Simulation summary

Formula; Space group; System; Theory; Result
ordered Cd₀.₅Zn₀.₅O; Cm; -1.5% biaxial strain parallel to (001); r²SCAN; volume 13.9 Å³ per atom
ScTaO₄; Cmc2₁; -; SevenNet-l3i5 (machine-learned potential); lowest optical phonon at the zone centre (negative if imaginary) 28.16 cm⁻¹